First-principles data

crystal, symmetry, case, experimental value, functional, result
SrAgAsO4, "Cmcm, No. 63", -, -, r²SCAN+D3(BJ), electron effective mass 0.37 m_0
cesium dibromoiodide (CsIBr2), "R-3m, No. 166", -, -, hybrid DFT (HSE06), Debye temperature (elastic) 87.25 K
Li2PbGeS3Se, "Cm, No. 8", -, -, DFT (PBEsol), Debye temperature (elastic) 247.0 K
defect chalcopyrite manganese thiogallate, -, +3% equibiaxial strain in (001), -, DFT (PBEsol), largest on-site spin moment 4.145 Bohr magnetons; strain energy per atom 5.495 meV per atom; mean biaxial stress (tension positive) 1.352 GPa
Cu2InGaTe4, I-42m, +1% biaxial strain in the (001) plane, -, PET-MAD-S 1.6 (machine-learned potential), strain energy per atom 1.004 meV per atom; mean biaxial stress (tension positive) 0.550 GPa
trimanganese silicide (Mn3Si), "Pm-3n, No. 223", -, "Mn3Si (Fm-3m): formation enthalpy = -136.8 kJ/mol, or -0.35451 eV/atom", PET-OMat-S (machine-learned potential), heat of formation -0.33 eV per atom
LaPdZnGe2, "I-4m2, No. 119", -, -, PET-MAD-S 1.6 (machine-learned potential), lowest zone-center optical phonon frequency (negative if imaginary) 29.04 cm⁻¹
rhombohedral antimony telluride, "R-3m, No. 166", +2.4% [1-100]/[11-20] shear strain, -, HSE06+D3(BJ), strain energy per atom 2.522 meV per atom; stress in shear 1.015 GPa